Within AM05, Al1 Ga2 Ir3 Rh3 Sc3 (Imm2, no. 44) (remark: doubtful: it includes the strain energy of another functional's geometry) is found to have an energy relative to the composition-weighted average of ScIrRhGa and ScIrRhAl in their F-43m forms of -0.869 meV atom⁻¹.